Computed values

According to PET-OMAD-S (machine-learned potential), Pb4Te3Se [Pm-3m] (remark: doubtful: the cell and its end members may not have kept one structure) has a PbSe–PbTe mixing energy (Fm-3m endmembers as reference) of 20.77 meV atom⁻¹.